First-principles data

HSE06 hybrid DFT run on a-InGaZnO4 model prepared by cooling at 3 K/ps, O vacancy (charge +1; the missing O was bonded to 1 Ga and 3 Zn; nearest metals Ga at 1.9 Å, Zn at 2.1 Å, Zn at 2.8 Å, Zn at 3.1 Å and Ga at 3.3 Å) (remark: not checked against measurements; a learned potential made the glass; it may ionize in a larger cell) finished: energy above the average of the two neighbouring charge states (positive values indicate a form that is never stable) = 0.71 eV